Computed values

| Formula | Case | Functional | Remark | Calculated mean position of the second-lowest majority-spin Mn d level in the band gap above the VBM [eV] | Calculated bottom of the second-lowest majority-spin Mn d level in the gap (above the valence band edge) [eV] | Calculated top of the second-lowest majority-spin Mn d level in the gap (above the valence band edge) [eV] | Occupation of the second-lowest majority-spin Mn d level in the band gap [%] | Share on Mn of the second-lowest majority-spin Mn d level in the gap [%] |
|---|---|---|---|---|---|---|---|---|
| 4H-SiC (P63mc) with Mn on 2.78% of the Si sites (1.3×10²¹ cm⁻³) | periodic array of neutral dopants, site beside 4 C (quasi-cubic), at the undoped r2SCAN lattice, site symmetry 3m, no spin-orbit coupling | TASK on r²SCAN geometries | not checked against measurements; another form is close in energy, and other methods may prefer it | 1.53 | 1.44 | 1.64 | 0.0 | 45 |
| β-Ga₂O₃ (C2/m) with 4.17% Mn occupancy of the Ga sublattice (N_Mn = 1.6×10²¹ cm⁻³) | periodic array of neutral dopants, site beside 6 O, at the undoped r2SCAN lattice, site symmetry m, no spin-orbit coupling | LAK on r²SCAN geometries | not checked against measurements; another form is close in energy, and other methods may prefer it | 2.81 | 2.74 | 2.86 | 0.0 | 66 |